In₅Ga₂P₇ (Cm) by PBE+D3(BJ) → calculated largest gap near E_F 0.798 eV, calculated highest occupied to lowest unoccupied eigenvalue gap 0.798 eV
NiPtF₆ (R3̄), point defect v_{Pt}⁰, simulation box of 32 atoms by WC → calculated largest gap near E_F 0.308 eV, calculated highest occupied to lowest unoccupied eigenvalue gap 0.000 eV
ordered WS₀.₅Se₁.₅ (Pmn2₁), point defect Sb_{Se} (site 1 of 3), x_Sb = 16.7% by mBJ → calculated largest gap near E_F 0.590 eV, calculated highest occupied to lowest unoccupied eigenvalue gap 0.000 eV
Bi₄Sb₂Te₉, isolated sheet by r²SCAN → calculated largest gap near E_F 0.986 eV, calculated highest occupied to lowest unoccupied eigenvalue gap 0.986 eV